{"formula": "SnSiGe2", "sg": "P-4m2, no. 115", "xc": "DFT (r2SCAN)", "cell parameter a [Å]": 4.117, "c lattice constant [Å]": 17.58}
{"formula": "MoP", "sg": "P3m1", "case": "K substituting for Mo, 1 in 18", "xc": "DFT (PBEsol)", "cell parameter a [Å]": 3.238, "c lattice constant [Å]": 3.196, "avg. dopant–NN distance (6 neighbors) [Å]": 2.599, "relative change in volume per atom [%]": 2.679}
{"formula": "Ca2Zn2SiGe", "sg": "P-6m2, no. 187", "xc": "DFT (r2SCAN)", "cell parameter a [Å]": 4.227, "c lattice constant [Å]": 8.269}
{"formula": "Cs3NaS2", "sg": "P-4m2, no. 115", "xc": "hybrid DFT (HSE06)", "cell parameter a [Å]": 5.579, "c lattice constant [Å]": 7.863, "crystal density [g/cm3]": 3.296, "average nearest-neighbor distance [Å]": 3.387, "mean separation ⟨d⟩ between sodium and its 4 closest neighbors [Å]": 3.333}
{"formula": "TaNbO5", "sg": "Cm", "xc": "hybrid DFT (HSE06)", "remark": "doubtful: two programs disagree under PBEsol", "cell parameter a [Å]": 8.533}
{"formula": "YIn2SnSe4", "sg": "P2/m, no. 10", "xc": "DFT (r2SCAN)", "cell parameter a [Å]": 7.451, "b [Å]": 4.125, "c lattice constant [Å]": 7.524}
{"formula": "Al6C3N2", "sg": "R-3m, no. 166", "case": "Ir(Al) center (next to 1 N), on 1 of 24 sublattice sites", "xc": "DFT (r2SCAN)", "cell parameter a [Å]": 3.267, "c lattice constant [Å]": 40.12, "mean dopant–nearest-neighbour distance [Å]": 2.091, "relative change in volume per atom [%]": 0.334}
{"formula": "zirconium diiodide", "case": "S(I) center (site 1 of 2) in a sheet, on 1 of 24 sublattice sites", "xc": "hybrid DFT (HSE06)", "cell parameter a [Å]": 3.745, "b [Å]": 6.869, "distance between the outermost atomic planes [Å]": 4.420, "avg. dopant–NN distance (3 neighbors) [Å]": 2.523, "relative change in area per atom [%]": 0.138}
{"formula": "A15 niobium-germanium", "case": "K(Nb) center, on 1 of 24 sublattice sites", "xc": "DFT (PBEsol)", "cell parameter a [Å]": 5.139, "avg. dopant–NN distance (14 neighbors) [Å]": 3.094, "relative change in volume per atom [%]": 1.982}
{"formula": "L21 MnCo2Ge", "case": "Ga(Mn) center, on 1 of 8 sublattice sites", "xc": "DFT (PBEsol)", "cell parameter a [Å]": 5.660, "avg. dopant–NN distance (8 neighbors) [Å]": 2.440, "relative change in volume per atom [%]": 0.338}
{"formula": "Na6MgSn2", "sg": "C2/m, no. 12", "xc": "DFT (r2SCAN)", "cell parameter a [Å]": 10.46, "b [Å]": 5.491, "c lattice constant [Å]": 9.373, "crystal density [g/cm3]": 2.482, "average nearest-neighbor distance [Å]": 3.059, "lattice parameter β (conventional cell) [deg]": 96.44}
{"formula": "AuZn2Ga", "sg": "P4/mmm", "xc": "DFT (r2SCAN)", "cell parameter a [Å]": 3.508, "c lattice constant [Å]": 5.180, "crystal density [g/cm3]": 10.36, "average nearest-neighbor distance [Å]": 2.587, "minimum atomic pair distance r_min [Å]": 2.584}
{"formula": "Pb2SnHgTe4", "sg": "P2/m, no. 10", "xc": "DFT (r2SCAN)", "cell parameter a [Å]": 7.814, "b [Å]": 4.506, "c lattice constant [Å]": 7.862, "crystal density [g/cm3]": 7.942, "average nearest-neighbor distance [Å]": 3.153, "mean separation ⟨d⟩ between tin and its 6 closest neighbors [Å]": 3.157}
{"formula": "ReCl2Br2", "sg": "Immm, no. 71", "case": "Se(Cl) center, on 1 of 12 sublattice sites", "xc": "r2SCAN+D3(BJ)", "cell parameter a [Å]": 6.686, "b [Å]": 8.033, "c lattice constant [Å]": 9.294, "mean dopant–nearest-neighbour distance [Å]": 2.252, "relative change in volume per atom [%]": 0.227}
{"formula": "Ga2SeS", "sg": "R3m, no. 160", "xc": "r2SCAN+D3(BJ)", "cell parameter a [Å]": 3.667, "c lattice constant [Å]": 23.63, "crystal density [g/cm3]": 4.534, "average nearest-neighbor distance [Å]": 2.392, "mean layer spacing [Å]": 7.878}
{"formula": "YIrSn", "sg": "Pnma, no. 62", "case": "Pt(Ir) center, on 1 of 8 sublattice sites", "xc": "DFT (r2SCAN)", "cell parameter a [Å]": 7.037, "b [Å]": 4.550, "c lattice constant [Å]": 7.983, "avg. dopant–NN distance (9 neighbors) [Å]": 2.966, "relative change in volume per atom [%]": 0.458}
{"formula": "iodine monochloride", "sg": "Cmcm, no. 63", "xc": "r2SCAN+D3(BJ)", "cell parameter a [Å]": 6.840, "b [Å]": 4.904, "c lattice constant [Å]": 8.274}
{"formula": "B2 iron monoaluminide", "case": "Sb(Al) center, on 1 of 16 sublattice sites", "xc": "DFT (PBEsol)", "cell parameter a [Å]": 2.858, "avg. dopant–NN distance (8 neighbors) [Å]": 2.503, "relative change in volume per atom [%]": 1.385}
{"formula": "Ta5NbRu6", "sg": "C2/m, no. 12", "xc": "DFT (r2SCAN)", "cell parameter a [Å]": 8.141, "b [Å]": 12.70, "c lattice constant [Å]": 4.327}
{"formula": "iron monoboride", "sg": "Cmcm, no. 63", "case": "Ag(Fe) center, on 1 of 12 sublattice sites", "xc": "DFT (PBEsol)", "cell parameter a [Å]": 2.870, "b [Å]": 7.431, "c lattice constant [Å]": 2.993, "avg. dopant–NN distance (7 neighbors) [Å]": 2.258, "relative change in volume per atom [%]": 3.290}
{"formula": "Sc5Ge3", "sg": "P6_3/mcm, no. 193", "case": "vanadium substituting for Ge, on 1 of 12 sublattice sites", "xc": "DFT (r2SCAN)", "cell parameter a [Å]": 7.968, "c lattice constant [Å]": 5.876, "avg. dopant–NN distance (11 neighbors) [Å]": 2.975, "relative change in volume per atom [%]": 0.754}
{"formula": "Ag9ZnIn2", "sg": "P4/mmm", "xc": "DFT (r2SCAN)", "cell parameter a [Å]": 4.153, "c lattice constant [Å]": 12.33}
{"formula": "Sr2Zn5Ge3", "sg": "Cmm2, no. 35", "case": "Li(Zn) center (next to 1 Ge and 4 Zn), on 1 of 15 sublattice sites", "xc": "DFT (r2SCAN)", "cell parameter a [Å]": 6.038, "b [Å]": 6.025, "c lattice constant [Å]": 11.01, "avg. dopant–NN distance (5 neighbors) [Å]": 2.603, "relative change in volume per atom [%]": 0.387}
{"formula": "Hg2Zn3Te5", "sg": "Cm, no. 8", "xc": "DFT (r2SCAN)", "cell parameter a [Å]": 7.701, "b [Å]": 4.447, "c lattice constant [Å]": 18.41}
{"formula": "barium carbide", "sg": "C2/c, no. 15", "xc": "DFT (r2SCAN)", "cell parameter a [Å]": 7.572, "b [Å]": 4.774, "c lattice constant [Å]": 8.196}
{"formula": "Ta7Mo", "sg": "P2/m, no. 10", "xc": "DFT (r2SCAN)", "cell parameter a [Å]": 2.858, "b [Å]": 9.248, "c lattice constant [Å]": 5.451}
{"formula": "YAuSi", "sg": "P31m, no. 157", "xc": "DFT (r2SCAN)", "cell parameter a [Å]": 7.000, "c lattice constant [Å]": 4.158}
{"formula": "CdO", "sg": "Fm-3m", "case": "Na substituting for Cd, 6.25% Na", "xc": "DFT (r2SCAN)", "cell parameter a [Å]": 4.695, "avg. dopant–NN distance (6 neighbors) [Å]": 2.405, "relative change in volume per atom [%]": -0.677}
{"formula": "kotulskite (PdTe)", "sg": "P63/mmc", "case": "Ir substituting for Pd, 1 in 16", "xc": "DFT (r2SCAN)", "cell parameter a [Å]": 4.173, "c lattice constant [Å]": 5.743, "avg. dopant–NN distance (8 neighbors) [Å]": 2.777, "relative change in volume per atom [%]": -0.337}
{"formula": "Cu2CdGeTe4", "sg": "I-42m", "case": "Bi substituting for Te, 3.12% Bi", "xc": "DFT (r2SCAN)", "cell parameter a [Å]": 6.182, "c lattice constant [Å]": 12.02, "avg. dopant–NN distance (4 neighbors) [Å]": 2.695, "relative change in volume per atom [%]": 0.175}
{"formula": "Fe5Co3B8", "sg": "Pmm2, no. 25", "xc": "DFT (PBEsol)", "cell parameter a [Å]": 2.817, "b [Å]": 2.992, "c lattice constant [Å]": 14.53}
{"formula": "Mg2ScSn", "sg": "P4/mmm, no. 123", "case": "Bi(Sn) center, on 1 of 8 sublattice sites", "xc": "DFT (r2SCAN)", "cell parameter a [Å]": 4.368, "c lattice constant [Å]": 4.569, "avg. dopant–NN distance (12 neighbors) [Å]": 3.180, "relative change in volume per atom [%]": 0.692}